Within r2SCAN+rVV10, a C atom (bonded to H and 2 C; one of 3 alike) of gaseous tris(acetylacetonato)aluminium (Al(acac)3) (molecule in vacuo) is found to have a bond length C-H of 1.08 Å and a bond length C-C of 1.40 Å. single Al atom on freestanding pristine hexagonal bilayer SiO₂ was studied in RPBE on r2SCAN+rVV10 geometries (remark: the same calculation in r2SCAN+rVV10 missed its lab check), where its binding energy (at its deepest site, against the free atom, positive if bound) equals -0.10 eV and its energy relative to the free atom (at the transition state for passing through) equals 1.65 eV. Within a collision-limit estimate on r2SCAN-D4//PBE0-D3(BJ), the gas-phase reaction Ru(vtms)(CO)4 → Ru(CO)4 + SiMe3(vinyl) (vtms: vinyltrimethylsilane) (remark: not checked against measurements) is found to have a log10 of an upper bound on the high-pressure rate constant in s⁻¹ (200 °C) of 5.6, a log10 of an upper bound on the high-pressure rate constant in s⁻¹ (300 °C) of 8.2 and a log10 of an upper bound on the high-pressure rate constant in s⁻¹ (400 °C) of 10.0. gaseous PH2Ph (name: phenylphosphine) was studied in binary-encounter-Bethe (BEB) theory on Hartree-Fock orbitals with an ωB97M-V threshold (remark: not checked against measurements), where its peak total electron-impact ionization cross section equals 16.6 Å² and its electron energy at the peak of the ionization cross section equals 70 eV. Within DFT (PBEsol), trigonal barium silicide (r2SCAN-relaxed structure) is found to have a product ρλ of resistivity and mean free path (constant mean free path, along a) of 22.4 ×10⁻¹⁶ Ω m², a product ρλ of resistivity and mean free path (constant mean free path, along c) of 28.8 ×10⁻¹⁶ Ω m² and a product ρλ of resistivity and mean free path (constant mean free path, from the conductivity's mean over directions) of 24.2 ×10⁻¹⁶ Ω m². solid C8H24N4O4Si (SMILES CN(C)O[Si](ON(C)C)(ON(C)C)ON(C)C) (molecular crystal, space group P21/c, Z = 4 in the primitive cell) was studied in r2SCAN+rVV10//rev-vdW-DF2 (remark: the same calculation in rev-vdW-DF2 missed its lab check on differences between like compounds), where its static sublimation energy (no vibrations) equals 117.8 kJ/mol and its sublimation enthalpy at 298 K (estimated as the static energy minus 2RT) equals 112.8 kJ/mol. Within optB88-vdW//rev-vdW-DF2, adsorbed OH on the Co/Si-terminated (110) surface of CoSi₂ (surface cell area 1.21 nm²) (remark: not checked against measurements; the surface itself rearranges; at best metastable in rev-vdW-DF2; may be far too high, as forms that rebuild the surface were set aside) is found to have a mean formation energy per adsorbate (14.8 per nm², against H2O(g) and H2(g)) of -0.76 eV. Within rev-vdW-DF2, a substitutional tungsten impurity on a host site 2.3 Å below the stepped (321) face of molybdenum is found to have a height of W above the clean surface's top atoms of -2.33 Å, a displacement of W from the lattice site of 0.00 Å, a distance from W to the nearest Mo of 2.56 Å, a Bader charge of W of 0.01 e and a largest displacement of a host atom of 0.03 Å. Within DFT (r2SCAN), P at the fcc Cu Σ9 (221)[11̄0] symmetric tilt GB (solute replacing Cu at 1.6 Å from the GB plane, coverage of 1 atom per 0.77 nm²) (remark: this method missed its lab check) is found to have a segregation energy from a substitutional site in bulk Cu (negative if bound) of -0.21 eV. gaseous SnCl3(NH2) (name: amidotrichlorotin) was studied in binary-encounter-Bethe (BEB) theory on Hartree-Fock orbitals with an ωB97M-V threshold (remark: not checked against measurements), where its total electron-impact ionization cross section at 100 eV equals 13.9 Å², its total electron-impact ionization cross section at 200 eV equals 10.8 Å², its total electron-impact ionization cross section at 500 eV equals 6.23 Å² and its total electron-impact ionization cross section at 1000 eV equals 3.74 Å². Within r2SCAN ΔSCF, an O atom (neighbours Zn at 1.90 Å (which has 4 O), Zn at 2.05 Å (4 O), In at 2.14 Å (6 O); 2.98 Å from the defect) at an O vacancy (charge +2; the missing O was bonded to 1 In, 1 Ga and 1 Zn; nearest metals Zn at 2.3 Å, Ga at 2.7 Å, In at 3.0 Å, In at 3.1 Å and Ga at 3.4 Å) in amorphous In-Ga-Zn oxide (In:Ga:Zn = 2:1:2) (remark: not checked against measurements; a learned potential made the glass; without the cell's charged background, about 0.2 eV higher per unit of positive charge) is found to have a core-level O 1s binding-energy shift (relative to its element's mean in the defect-free film) of -0.72 eV. a regular Si-O bond near the interface of nitrided SiO2 on 4H-SiC(11-20) (0.7 Å into the amorphous SiO2 from interface 1, total charge 0, reaction: Si-O + HF → Si-F + H-O) was studied in RPBE (remark: one path at one site in one model; an end point may not be fully relaxed; not checked against measurements), where its energy of the initial state relative to the neutral site alone and HF in the gas equals 0.54 eV, its energy of the transition state relative to the neutral site alone and HF in the gas equals 1.60 eV and its energy of the final state relative to the neutral site alone and HF in the gas equals 1.48 eV. a free pair of neutral chlorine and osmium atoms (lowest-energy state found, ratio of the interatomic potential to the unscreened nuclear repulsion) was studied in scalar-relativistic r2SCAN (remark: not checked against measurements; lacks spin-orbit coupling, which matters here), where its screening function (1.6 Å apart) equals 0.000330, its screening function (1.8 Å apart) equals -0.000163 and its screening function (2 Å apart) equals -0.000373. Within HSE06 on r2SCAN geometries, an O atom (bonded to 1 In and 3 Zn; 3.33 Å from the defect) at an O vacancy (charge 0; the missing O was bonded to 4 Zn; nearest metals Zn at 1.6 Å, Zn at 1.7 Å, Zn at 1.8 Å, Zn at 1.9 Å and Zn at 2.7 Å) in amorphous In-Ga-Zn oxide (In:Ga:Zn = 1:3:6) (remark: such values missed their lab check; a learned potential made the glass) is found to have a quadrupole coupling C_Q of ¹⁷O of -4.20 MHz. Within r2SCAN+rVV10//rev-vdW-DF2, ruthenium monophosphide (RuP) (Pnma) (remark: not checked against measurements; has imaginary modes) is found to have an energy of formation (from solid Ru and black phosphorus) of -0.64 eV/atom. 4H-SiC(0001), with one H on each top Si atom, after adsorbing 4.1 HCl per nm² (0.98 nm² surface cell) was studied in r2SCAN+rVV10 (remark: a rebuilt layer, which a real surface needn't reach; on the hexagonally stacked one of this polytype's two terraces), where its mean Bader charge before the modification (lifted surface C bonded to 2 H of the added atoms) equals -2.89 e, its mean Bader charge after the modification (lifted surface C bonded to 2 H of the added atoms) equals -1.50 e, its mean length of the intact back bonds to Si before the modification (lifted surface C bonded to 2 H of the added atoms) equals 1.879 Å and its mean length of the intact back bonds to Si after the modification (lifted surface C bonded to 2 H of the added atoms) equals 1.871 Å. Within LAK with a full core hole on r2SCAN geometries, an O atom (neighbours In at 2.05 Å (which has 5 O), In at 2.05 Å (5 O), In at 2.10 Å (6 O)) in InGaZnO₄ (amorphous, quench rate = 270 K/ps) (pristine structure from quench run 1, 1 eV line broadening, absolute energy scale set by the measured peak of ZnO) (remark: not checked against measurements; a learned potential made the glass) is found to have a peak cross-section of the O K-edge absorption (1st of 3 peaks) of 0.63 Mb, a peak cross-section of the O K-edge absorption (2nd of 3 peaks) of 0.78 Mb and a peak cross-section of the O K-edge absorption (3rd of 3 peaks) of 0.60 Mb. A surface Ni atom (bonded to 12 Ni; 2.0 Å below the surface's top heavy atom; one of 16 alike) of bare Ni(111) was studied in PBEsol ΔSCF on r2SCAN+rVV10 geometries (remark: its calibration, in a metal, may not carry over; about the mean of a spin-split line), where its core-level Ni 2p3/2 binding energy (from the Fermi level, calibrated to one measured line) equals 852.06 eV. Within LAK on r2SCAN geometries, SiGe (F-43m) with N on 6.25% of the Ge sites (1.5×10²¹ cm⁻³) (ordered alloy, periodic array of neutral dopants, at the undoped r2SCAN lattice, site symmetry 3m, no spin-orbit coupling) (remark: not checked against measurements; another form is close in energy, and other methods may prefer it) is found to have an energy of the conduction valley at L relative to the band edge (undoped host) of 0.451 eV. the decomposition of the SiO adsorbate to O and Si adatoms on aluminum-terminated theta-CuAl₂(001) was studied in r2SCAN+rVV10//rev-vdW-DF2 (remark: the same calculation in rev-vdW-DF2 missed its lab check), where its activation barrier from the adsorbed reactant equals 0.54 eV and its energy of the transition state relative to the gas-phase reactant equals -2.43 eV. gaseous Mg(OH)2 (name: dihydroxomagnesium) was studied in binary-encounter-Bethe (BEB) theory on Hartree-Fock orbitals with an ωB97M-V threshold (remark: not checked against measurements), where its total electron-impact ionization cross section at 12 eV equals 0.203 Å², its total electron-impact ionization cross section at 15 eV equals 1.01 Å², its total electron-impact ionization cross section at 20 eV equals 2.35 Å², its total electron-impact ionization cross section at 30 eV equals 4.27 Å², its total electron-impact ionization cross section at 50 eV equals 5.93 Å² and its total electron-impact ionization cross section at 70 eV equals 6.40 Å². the gas-phase silylation TS for AlF₃ + SiH₄ → Al(SiH₃)F₂ + HF (on the S = 0 spin surface) was studied in ωB97X-D3(BJ), where its H-F distance (forming bond) equals 1.09 Å and its H-F Mayer bond order (forming bond) equals 0.55. An As-on-Mo substitution (As_Mo) in alpha-molybdenum(IV) telluride was studied in G0W0 from r2SCAN + r2SCAN+rVV10 relaxation energies (remark: not converged with the cell's size; not checked against measurements), where its transition level above valence band (0/-1) equals 0.56 eV. Within scalar-relativistic Hartree-Fock, a free pair of neutral thallium and bismuth atoms (lowest electronic state found, unrestricted calculation) (remark: unlike r2SCAN's) is found to have a net number of unpaired spins (0.45 Å apart) of 2 and a net number of unpaired spins (1 Å apart) of 2.